We ran harmonic transition-state theory on RPBE//rev-vdW-DF2 on the H-transfer step from adsorbed CH3CH(C)NCHCNC(CH2)CH2 to the Ni(111) surface, CH3CH(C)NCHCNC(CH2)CH2* → CH3CH(C)NCHCNC(CH)CH2* + H* and found that its lg(k_fwd/s⁻¹) at 200 °C is 1.3, its lg(k_fwd/s⁻¹) at 300 °C is 3.5, its lg(k_fwd/s⁻¹) at 400 °C is 5.0 and its log10 of the site-normalized backward rate constant in s⁻¹ at unit coverages, 300 °C is 6.7.
We ran harmonic transition-state theory on rev-vdW-DF2 on *SiF4 → *SiF3 + *F on CoSi2(111) (Si-terminated) (remark: this method missed its lab check on barriers) and found that its lg(k_fwd/s⁻¹) at 200 °C is 1.2, its lg(k_fwd/s⁻¹) at 300 °C is 3.1, its lg(k_fwd/s⁻¹) at 400 °C is 4.4, its log10 of the site-normalized backward rate constant in s⁻¹ at unit coverages, 300 °C is -0.4 and its log10 γ at 300 °C, γ = reaction probability per gas-surface collision is -10.3.
We ran harmonic transition-state theory on rev-vdW-DF2 on the O-transfer step from adsorbed HCOOH to the Mo(111) surface, HCOOH* → CHOH* + O* (remark: this method missed its lab check on barriers) and found that its lg(k_fwd/s⁻¹) at 200 °C is 5.8, its lg(k_fwd/s⁻¹) at 300 °C is 7.1, its lg(k_fwd/s⁻¹) at 400 °C is 8.0, its log10 of the site-normalized backward rate constant in s⁻¹ at unit coverages, 300 °C is 2.1 and its log10 γ at 300 °C, γ = reaction probability per gas-surface collision is 0.0.
When the elementary step CCCC_ad → 2 C2_ad on Si-terminated Mo3Si(110) is calculated with harmonic transition-state theory on optB88-vdW//rev-vdW-DF2 (remark: the same calculation in rev-vdW-DF2 missed its lab check on barriers), the lg(k_fwd/s⁻¹) at 200 °C is 3.1, the lg(k_fwd/s⁻¹) at 300 °C is 4.9, the lg(k_fwd/s⁻¹) at 400 °C is 6.2 and the log10 of the site-normalized backward rate constant in s⁻¹ at unit coverages, 300 °C is 2.5.
When the reaction CH3CH(CH)NC(CH3)NCH(CH2)CH3* + O* → CH3CH(CH)NC(CH3)NCH(CH)CH3* + OH* on Co(0001) is calculated with harmonic transition-state theory on optB88-vdW//rev-vdW-DF2 (remark: the same calculation in rev-vdW-DF2 missed its lab check on barriers; the barrier may be far too high, as the path may not begin at the reactant's lowest pose), the log10 of the forward rate constant in site⁻¹ s⁻¹ at 200 °C and unit coverages is 0.2, the log10 of the forward rate constant in site⁻¹ s⁻¹ at 300 °C and unit coverages is 2.5, the log10 of the forward rate constant in site⁻¹ s⁻¹ at 400 °C and unit coverages is 4.2 and the log10 of the site-normalized backward rate constant in s⁻¹ at unit coverages, 300 °C is 2.7.
We ran harmonic transition-state theory on r2SCAN+rVV10//rev-vdW-DF2 on the elementary step CH3C(CH3)CH3* → CH3C(CH2)CH3* + H* on β-Mo2N(001) (Mo/N termination) (remark: the same calculation in rev-vdW-DF2 missed its lab check on barriers) and found that its lg(k_fwd/s⁻¹) at 200 °C is 9.8, its lg(k_fwd/s⁻¹) at 300 °C is 10.4, its lg(k_fwd/s⁻¹) at 400 °C is 10.9 and its log10 of the site-normalized backward rate constant in s⁻¹ at unit coverages, 300 °C is 5.8.
We ran harmonic transition-state theory on optB88-vdW//rev-vdW-DF2 on the reaction Pt(CH3)2(cod)* → Pt(CH2)(CH3)(cod)* + H* on Si-terminated PtSi(011) (axes b < a < c) (cod: 1,5-cyclooctadiene) (remark: the same calculation in rev-vdW-DF2 missed its lab check on barriers; it probably has a faster way to split) and found that its lg(k_fwd/s⁻¹) at 200 °C is 1.1, its lg(k_fwd/s⁻¹) at 300 °C is 3.1, its lg(k_fwd/s⁻¹) at 400 °C is 4.6, its log10 of the site-normalized backward rate constant in s⁻¹ at unit coverages, 300 °C is -2.9 and its log10 γ at 300 °C, γ = reaction probability per gas-surface collision is 0.0.
We ran harmonic transition-state theory on rev-vdW-DF2 on the H-transfer step from adsorbed CH2C(O)CHCO to the Ru(10-11) surface, CH2C(O)CHCO* → CHC(O)CHCO* + H* (remark: this method missed its lab check on barriers) and found that its lg(k_fwd/s⁻¹) at 200 °C is 5.7, its lg(k_fwd/s⁻¹) at 300 °C is 7.0, its lg(k_fwd/s⁻¹) at 400 °C is 8.0 and its log10 of the site-normalized backward rate constant in s⁻¹ at unit coverages, 300 °C is 6.7.
We ran harmonic transition-state theory on rev-vdW-DF2 on the elementary step CH3C(O)CHCHCHCH* + O* → CH2C(O)CHCHCHCH* + OH* on Rh(111) (remark: this method missed its lab check on barriers; the barrier may be too low, as DFT didn't follow the whole path) and found that its log10 of the forward rate constant in site⁻¹ s⁻¹ at 200 °C and unit coverages is 2.6, its log10 of the forward rate constant in site⁻¹ s⁻¹ at 300 °C and unit coverages is 4.4, its log10 of the forward rate constant in site⁻¹ s⁻¹ at 400 °C and unit coverages is 5.7 and its log10 of the site-normalized backward rate constant in s⁻¹ at unit coverages, 300 °C is 4.3.
We ran harmonic transition-state theory on RPBE//rev-vdW-DF2 on the reaction CH3CH2CH3* → CH3CHCH3* + H* on Ni/Si-terminated NiSi(111) (remark: the reactant is unbound in this method, so this means little) and found that its lg(k_fwd/s⁻¹) at 200 °C is -1.3, its lg(k_fwd/s⁻¹) at 300 °C is 1.0 and its lg(k_fwd/s⁻¹) at 400 °C is 2.7.
When TiI4* dissociation to TiI3* + I* over Cl-precovered (10.3 nm⁻²), Si-terminated C54-TiSi2(111) (simulation cell of 1.36 nm² in the surface plane) is calculated with harmonic transition-state theory on RPBE//rev-vdW-DF2 (remark: the surface itself rearranges; the layer rearranges into a lower form than its reference; it may split as it lands; the layer has a lower arrangement that the search missed; counts from the reactant's rearranged layer; the top may be too high, as its layer is in a higher form than the reactant's; may include a further rebuilding of the surface; may be too fast, as any rise to the separated fragments isn't counted; the reactant is unbound in this method, so this means little), the lg(k_fwd/s⁻¹) at 200 °C is -7.1, the lg(k_fwd/s⁻¹) at 300 °C is -3.7 and the lg(k_fwd/s⁻¹) at 400 °C is -1.4.
We ran harmonic transition-state theory on RPBE//rev-vdW-DF2 on the CHCCHCHC* fragmentation step giving CCHCHC* + CH* on a θ-CuAl2(001) slab terminated by Al (remark: the surface itself rearranges) and found that its lg(k_fwd/s⁻¹) at 200 °C is -4.9, its lg(k_fwd/s⁻¹) at 300 °C is -1.7, its lg(k_fwd/s⁻¹) at 400 °C is 0.5 and its log10 of the site-normalized backward rate constant in s⁻¹ at unit coverages, 300 °C is 1.1.
We ran harmonic transition-state theory on rev-vdW-DF2 on the H-transfer step from adsorbed C2H2 to the Cu(111) surface, C2H2* → CHC* + H* (remark: this method missed its lab check on barriers) and found that its lg(k_fwd/s⁻¹) at 200 °C is -2.6, its lg(k_fwd/s⁻¹) at 300 °C is 0.3, its lg(k_fwd/s⁻¹) at 400 °C is 2.3, its log10 of the site-normalized backward rate constant in s⁻¹ at unit coverages, 300 °C is 4.5 and its log10 γ at 300 °C, γ = reaction probability per gas-surface collision is -3.9.
We ran harmonic transition-state theory on r2SCAN+rVV10//rev-vdW-DF2 on Ir(C2H5)(CO)3* → Ir(C2H4)(CO)3* + H* on Al/Ir-terminated IrAl(110) (remark: the same calculation in rev-vdW-DF2 missed its lab check on barriers) and found that its lg(k_fwd/s⁻¹) at 200 °C is 5.6, its lg(k_fwd/s⁻¹) at 300 °C is 6.7, its lg(k_fwd/s⁻¹) at 400 °C is 7.6 and its log10 of the site-normalized backward rate constant in s⁻¹ at unit coverages, 300 °C is 2.7.
When the dissociation of adsorbed IrI into Ir and I adatoms on Si-terminated IrSi(011) (lattice constants b < a < c) is calculated with harmonic transition-state theory on rev-vdW-DF2 (remark: this method missed its lab check on barriers), the lg(k_fwd/s⁻¹) at 200 °C is 6.5, the lg(k_fwd/s⁻¹) at 300 °C is 7.5, the lg(k_fwd/s⁻¹) at 400 °C is 8.2 and the log10 of the site-normalized backward rate constant in s⁻¹ at unit coverages, 300 °C is 12.5.
We ran harmonic transition-state theory on r2SCAN+rVV10//rev-vdW-DF2 on the reaction SiI2* → SiI* + I* on Si-terminated TiSi(210) (axes b < c < a) (remark: the same calculation in rev-vdW-DF2 missed its lab check on barriers; a bond is so stretched that an adsorbate may be little more than its pieces) and found that its lg(k_fwd/s⁻¹) at 200 °C is 10.8, its lg(k_fwd/s⁻¹) at 300 °C is 11.1 and its lg(k_fwd/s⁻¹) at 400 °C is 11.3.